Compound; Symmetry; Functional; Result
KMgPCl6; P312; PET-MAD-S 1.6 (machine-learned potential); energy of formation -1.5 eV per atom
Ti2Co2Cu; Immm; HSE; density of states within about 0.2 eV of the Fermi level 0.618 states/eV per atom
Bi2TaNbO8; C2; SG4; mean electron mass 1.33 electron masses
YIn4P5; I-4m2; HSE; energy of formation -0.5 eV per atom